Computed values

the study of a defect (r²SCAN+rVV10, along one configuration coordinate) gives the point defect B_P in AgP₁₅ (silver phosphide) in P1̄, triclinic a defect emission linewidth (FWHM) at T = 300 K of 0.41 eV and a Huang-Rhys factor of the defect of 14.6.